DFT results

Formula; Symmetry; System; Theory; Remark; Magnetic moment [μB/atom]; observed
CoNi5Al; I4mm; keeping the CoCu5Al lattice; GAM; -; 0.63; -
CrZn3Se4; P-43m; magnetic ordering: ferromagnetic; WC; -; 0.50; -
L21 MnCo2Si; -; +2% isotropic strain within the (111) plane; MS-PBEl; -; 1.25; unstrained MnCo2Si (Fm-3m): saturation moment per atom = 1.27 μB (ground state)
SmYCo; Immm; +1% isotropic strain within the (100) plane; SOGGA; doubtful; 1.99; -
Zr4Cr2IrRh; P4/mmm; -; DFT-PBEsol; -; 0.21; -
Pt10CuNi; P2/m; -; optB86b-vdW; -; 0.11; -
Fe3C; R-3c; uud state; PBEsol+SOC; -; 0.35; Fe3C (cementite, Pnma): saturation moment per atom = 1.2 μB (291 K, average per Fe atom at 18 C)
MgNi2Ga; Fm-3m; keeping the MgPd2Ga lattice; r²SCAN+SOC; doubtful; 0.16; -
FeZnSn2O6; R3; -; DFT (r2SCAN); -; 0.41; -
PbMn2Cl6; P-31m; uniaxial [0001] strain of +2%, laterally clamped; DFT (r2SCAN); -; 1.11; -
BaScRhO6; P-31c; -1% isotropic strain within the (0001) plane; hybrid DFT (HSE06); -; 0.22; -
Fe3In; Pm-3n; keeping the Fe3Cd lattice; DFT-PBEsol; -; 1.74; -